DFT results

Crystal; System; Theory; Remark; Potential step at a hole density of 3×10¹³ cm⁻² [mV]; Potential step at a hole density of 1×10¹³ cm⁻² [mV]; Potential step at a hole density of 0.3×10¹³ cm⁻² [mV]; Potential jump at n = p = 0 [mV]; Potential jump when doped with 0.3×10¹³ e⁻/cm² [mV]; Potential jump when doped with 1×10¹³ e⁻/cm² [mV]
AbA/BcB/CaC-stacked 3-layer MoS2; stacking order: bottom → top, anions: uppercase, doping: symmetric dual gate, carrier temperature: 300 K, geometry: fixed, step: top vacuum − bottom vacuum, each extrapolated to midway between the outermost atoms; LDA; the same calculation in r2SCAN+rVV10 missed its lab check; -110.3; -147.1; -161.6; -168.1; -155.9; -130.1